DFT results

bare HfO2(001) (monoclinic, rearranged, 5.7 HF adsorbed per nm²), reaction HF(g) → HF(surface, split or whole), 1.05 nm² surface cell | RPBE//r2SCAN+rVV10 (remark: not checked against measurements; a rebuilt layer, which a real surface needn't reach) | mean reaction energy between zero coverage and this coverage: -1.41 eV | average reaction energy from 2.8 per nm² to this coverage: -1.14 eV